Compound  Symmetry  System  Method  Result  observed
AuHfO5Ti  P-1  -  r²SCAN+U  mass per unit volume 8.15 g/cc; formation energy with respect to competing phases 58 meV atom⁻¹  -
Mg3Mn2N4  P1  -  DFT (r2SCAN)  mass per unit volume 4.23 g/cc; formation energy with respect to competing phases 72 meV atom⁻¹; cohesive energy 4.17 eV/atom  -
Ca3O5Zr  P-1  -  DFT (r2SCAN)  mass per unit volume 3.74 g/cc; formation energy with respect to competing phases 94 meV atom⁻¹; cohesive energy 6.24 eV/atom  -
CoNiTe3  C2/m  no spin  r²SCAN+rVV10  mass per unit volume 7.58 g/cc; cohesive energy 3.69 eV/atom; electronic DOS g(E_F) 0.437 per eV per atom  -
Ge3In7  I-4m2  -  DFT (r2SCAN)  mass per unit volume 6.02 g/cc; cohesive energy 2.71 eV/atom; electronic DOS g(E_F) 0.48 per eV per atom  -
As2SeSn4  R-3m  -  r²SCAN+rVV10  mass per unit volume 6.50 g/cc; formation energy with respect to competing phases 29 meV atom⁻¹; cohesive energy 3.41 eV/atom; electronic DOS g(E_F) 0.21 per eV per atom  -
AsCoNi4Te2  R-3m  -  DFT (r2SCAN)  mass per unit volume 8.53 g/cc; formation energy with respect to competing phases 85 meV atom⁻¹; cohesive energy 3.95 eV/atom; electronic DOS g(E_F) 0.67 per eV per atom  -
lead molybdate  P-1  -  DFT (r2SCAN)  mass per unit volume 6.68 g/cc; formation energy with respect to competing phases 67 meV atom⁻¹; cohesive energy 5.21 eV/atom  PbMoO4 (wulfenite, tetragonal, I41/a): density = 6.816 g/cm³ (X-ray)
BaH6Si  R-3m  -  DFT (r2SCAN)  mass per unit volume 3.19 g/cc; formation energy with respect to competing phases 18 meV atom⁻¹; cohesive energy 2.89 eV/atom  -
CoInIrS4  C2/m  -  r²SCAN+rVV10  mass per unit volume 6.61 g/cc; formation energy with respect to competing phases 156 meV atom⁻¹; cohesive energy 4.38 eV/atom  -
Ge2YZn4  C2/m  -  DFT (r2SCAN)  mass per unit volume 6.53 g/cc; formation energy with respect to competing phases 45 meV atom⁻¹; cohesive energy 2.85 eV/atom; electronic DOS g(E_F) 0.22 per eV per atom  -
CoRhZrTe6  Pm  no spin  r²SCAN+rVV10  mass per unit volume 7.44 g/cc; cohesive energy 4.06 eV/atom; electronic DOS g(E_F) 0.515 per eV per atom  -